clean Ir(111), ordered monolayer of the thiol C6HF5S (R-SH → RS* + ½ H2, R = pentafluorophenyl), surface density 3.14 molecules per nm², 2 in each cell
functional: r2SCAN+rVV10 on rev-vdW-DF2 geometries
remark: not checked against measurements
WF of the uncoated surface: 5.64 eV